Computed values

In2Te, (110) film, about 12 Å thick
functional: LDA
density of states within about 0.2 eV of the Fermi energy: 0.369 states/eV per atom

SrCuSF in P4/nmm, no. 129, (100) facet, 9.7-Å-thick slab
functional: PET-MAD-S 1.6 (machine-learned potential)
surface formation energy: 0.7 J m⁻²

Sc<sub>2</sub>HfZn<sub>6</sub> in P6/mmm, no. 191, V<sub>Zn</sub> (q = 0), relative to the pure elements, supercell of 27 atoms
functional: PBEsol
formation energy: 2.0 eV

Cs<sub>2</sub>CaSe<sub>2</sub> in C2/c, no. 15, V<sub>Ca</sub> (q = 0), cell size N<sub>atoms</sub> = 30
functional: HSE12s
computed largest eigenvalue gap in the neighborhood of the Fermi level: 3.084 eV
computed HOMO-LUMO energy gap ΔE<sub>HL</sub>: 0.018 eV
maximum local spin moment: 0.377 μ_B